According to r2SCAN+SOC, a (001)-oriented monoclinic BaWN3 surface [C2/m, monoclinic] (film thickness 12.4 Å) (remark: doubtful: it includes the strain energy of another functional's geometry) has a surface energy γ of 1.06 J m⁻². According to GGA-PBEsol, the P_S defect (site 3 of 3) in hexagonal Y3NiAlS7 [P6_3, hexagonal] (substituted fraction x = 1/14) has a largest on-site spin moment of 0.917 Bohr magnetons. At the vdW-DF-cx level, a (100)-oriented tetragonal Ti4Fe surface [I4/m, tetragonal] (film thickness 3.5 Å) (remark: doubtful: it includes the strain energy of another functional's geometry) shows a surface energy γ of 2.44 J m⁻². At the HSE06+D3 level, a two-dimensional structure of hexagonal InGaSeTe [P6_3mc, hexagonal] (2-layer) (remark: doubtful) shows a conduction band minimum below the vacuum level of 4.32 eV. At the r²SCAN level, monoclinic Co2NiPtCu6 [Pm, monoclinic] shows a formation enthalpy of 0.02 eV/atom. According to HSE, a (11-20)-oriented hexagonal ScS surface [P6_3/mmc, hexagonal] (film thickness 3.6 Å) has a density of states N(E) averaged over approximately EF ± 0.4 eV of 0.472 states/eV per atom. According to HSE06+D3, monoclinic AlBiSe [P2_1/m, monoclinic] has a volume of 30.4 Å^3/atom. At the HSE06+D3(BJ) level, Se substituting for S in TeS2 [C2] (1 in 16) (remark: doubtful: it includes the strain energy of another functional's geometry) shows a ΔE_sub of 0.11 eV. According to GW (G0W0@r2SCAN), monoclinic In5Ga3TeSe7 [Pm, monoclinic] has a computed largest energy gap near the Fermi level of 1.472 eV and a computed E_gap (HOMO-LUMO) of 1.472 eV. At the HISS level, a two-dimensional structure of rhombohedral CaTlTeI [R3m, rhombohedral] (3-layer) (remark: doubtful) shows a vacuum work function of 6.57 eV. At the GGA-PBEsol level, a (110)-oriented tetragonal CaY2Ru surface [P4/mmm, tetragonal] (film thickness 4.8 Å) shows a density of states N(E) averaged over approximately EF ± 0.2 eV of 1.056 states/eV per atom. At the r²SCAN level, the neutral Vac_Nb defect in tetragonal Ti2NbGe2 [P4/mbm, tetragonal] (40-atom supercell, referenced to the pure elements) shows a formation enthalpy of 3.01 eV.